Calculated properties

Calculations on an O atom (bonded to 2 In, 1 Ga and 1 Zn; 3.28 Å from the defect) at interstitial H (charge -1; as H on metal; nearest metals Zn at 1.7 Å, In at 1.9 Å, In at 3.0 Å, In at 3.3 Å and Ga at 3.4 Å) in amorphous In-Ga-Zn-O (In:Ga:Zn = 3:1:1) with LAK on r²SCAN geometries (remark: such values missed their lab check; a learned potential made the glass; usually not the lowest form at this charge) yield a C_Q(¹⁷O) of -2.10 MHz.
With r²SCAN, we obtain for an O atom (bonded to 3 In and 1 Zn; 2.62 Å from the defect) at an O vacancy (charge 0; the missing O was bonded to 3 In and 1 Zn; nearest metals Zn at 1.9 Å, In at 2.0 Å, In at 2.1 Å, In at 2.3 Å and In at 3.7 Å) in amorphous In-Ga-Zn-O (In:Ga:Zn = 4:1:1) (remark: such values missed their lab check; a learned potential made the glass; it may ionize in a larger cell) a C_Q(¹⁷O) of 4.90 MHz and an electric-field-gradient (EFG) asymmetry η of 0.34.
With LAK on r²SCAN geometries, we obtain for an O atom (bonded to 2 Ga and 1 Zn; 2.82 Å from the defect) at an O vacancy (charge 0; the missing O was bonded to 1 In and 2 Zn; nearest metals In at 2.0 Å, Zn at 2.2 Å, Zn at 2.6 Å, Ga at 3.1 Å and Ga at 3.3 Å) in low-density a-InGaZnO4 (ρ = 4.75 g/cm³) (remark: such values missed their lab check; a learned potential made the glass; includes a lasting rearrangement of the glass) a C_Q(¹⁷O) of 4.11 MHz.
With r²SCAN, we obtain for an O atom (bonded to 1 In and 2 Ga; 3.09 Å from the defect) at an O vacancy (charge 0; the missing O was bonded to 3 In and 1 Ga; nearest metals In at 1.7 Å, In at 2.0 Å, Ga at 2.2 Å, In at 2.7 Å and Ga at 3.3 Å) in amorphous In-Ga oxide (In:Ga = 2:1) (remark: such values missed their lab check; a learned potential made the glass; includes a lasting rearrangement of the glass) a C_Q(¹⁷O) of 4.18 MHz and an electric-field-gradient (EFG) asymmetry η of 0.16.
With r²SCAN, we obtain for an O atom (of a hydroxyl; neighbours In at 2.09 Å (which has 5 O), In at 2.19 Å (6 O); H at 0.985 Å; 0.98 Å from the defect) at interstitial H (charge +1; as a hydroxyl; nearest metals In at 2.5 Å, In at 2.7 Å, In at 2.7 Å, In at 2.9 Å and Ga at 2.9 Å) in amorphous In-Ga-Zn-O (In:Ga:Zn = 3:2:1) (remark: such values missed their lab check; a learned potential made the glass; the sign means little, as η is near 1) a C_Q(¹⁷O) of 5.30 MHz and an electric-field-gradient (EFG) asymmetry η of 0.85.
Calculations on an O atom (bonded to 3 In and 1 Zn at 1.91 to 2.22 Å) in amorphous In-Ga-Zn-O (In:Ga:Zn = 10:1:1) (defect-free, quenched sample 3) with r²SCAN (remark: such values missed their lab check; a learned potential made the glass) yield a C_Q(¹⁷O) of 1.79 MHz and an electric-field-gradient (EFG) asymmetry η of 0.36.
Calculations on an O atom (bonded to 4 Zn at 1.93 to 2.01 Å) in amorphous In-Ga-Zn-O (In:Ga:Zn = 1:1:4) (defect-free, quenched sample 1) with r²SCAN with semicore states (remark: such values missed their lab check; a learned potential made the glass; the sign means little, as η is near 1) yield a C_Q(¹⁷O) of -2.51 MHz.
With LAK on r²SCAN geometries, we obtain for an O atom (bonded to 1 In, 1 Ga and 1 Zn; 2.58 Å from the defect) at an O vacancy (charge 0; the missing O was bonded to 1 In and 2 Ga; nearest metals In at 1.6 Å, Ga at 1.7 Å, Ga at 2.9 Å, In at 3.1 Å and Zn at 3.4 Å) in amorphous In-Ga-Zn-O (In:Ga:Zn = 1:2:1) (remark: such values missed their lab check; a learned potential made the glass; includes a lasting rearrangement of the glass) a C_Q(¹⁷O) of 5.25 MHz.